compound  symmetry  system  theory  result  lab value
NaTcO(PO4)  Pnma  -  r2SCAN  maximum on-site magnetic moment 1.47 μB; magnetisation μ_0M 0.00 T; E(lowest non-FM order) − E(FM) -173 meV per magnetic atom  -
NaNiFeO3  P3m1  -  r2SCAN  theoretical direct band gap 0.11 eV  -
Cs2AgAuS2  Pmma  -  HSE06  theoretical energy band gap 2.8 eV  -
fluorite-type titanium hydride  -  -  r2SCAN  density 3.88 g cm⁻³; energy relative to the most stable decomposition products -60 meV atom⁻¹; cohesive energy per atom 3.66 eV atom⁻¹; electronic density of states at the Fermi level N(E_F) 0.50 per eV per atom  density = 3.75 g/cm³ (fcc); TiH2 (phase not stated): cohesive energy = 3.59 eV per atom
Rb2GeBr5Cl  I4mm  -  HSE06+D3  mean atomic volume 30 Å^3/atom  -
WMoC2  P-6m2  -  PBE  magnetic moment per atom 0.0 Bohr magnetons per atom  -
Bi2Si2O7  P-1  NM calculation  r2SCAN  mean atomic volume 14 Å^3/atom  -
V3OsBe3  P6mm  -  r2SCAN  magnetic moment per atom 0.2 Bohr magnetons per atom  -
LiNbO3-type LiReO3  -  -  r2SCAN+rVV10  transport spin polarization for the optimal current direction 0.0 %; maximum altermagnetic splitting ΔE_max 0.00 eV; average AM spin splitting 0.000 eV; altermagnetic (AM) stabilisation energy ΔE = min(E_non-AM) − min(E_AM) -28.3 meV per magnetic atom  -
Cu2B3S4  C2/m  -  r2SCAN  density 3.94 g cm⁻³; cohesive energy per atom 4.49 eV atom⁻¹  -
lithium aluminum sulfate  P3  -  HSE06  theoretical energy band gap 5.3 eV  -
Ni4Rh5H3  Immm  -  r2SCAN  density 10.39 g cm⁻³; energy relative to the most stable decomposition products 69 meV atom⁻¹; cohesive energy per atom 4.34 eV atom⁻¹; electronic density of states at the Fermi level N(E_F) 0.72 per eV per atom  -